First-principles data

When the Ca$_\text{Hf}$–Cu$_\text{i}$ center in monoclinic HfO$_{2}$ (charge state +1) is calculated with DFT-r2SCAN (remark: such values missed their lab check), the initial-state chemical shift of the oxygen 1s binding energy for one atom 1.6 Å from the centre of the defect, referenced to the perfect lattice is 1.19 eV, the initial-state chemical shift of the oxygen 1s binding energy for one atom 1.7 Å from the centre of the defect, referenced to the perfect lattice is 1.17 eV, the initial-state chemical shift of the oxygen 1s binding energy for one atom 2.1 Å from the centre of the defect, referenced to the perfect lattice is -0.17 eV, the initial-state chemical shift of the oxygen 1s binding energy for one atom 2.5 Å from the centre of the defect, referenced to the perfect lattice is -0.18 eV, the initial-state chemical shift of the oxygen 1s binding energy for one atom 2.7 Å from the centre of the defect, referenced to the perfect lattice is 1.61 eV and the O 1s binding energy shift from the defect-free crystal in the initial-state approximation, for one atom 2.8 Å from the defect centre (lower value of 2 site types at this distance) is -0.23 eV.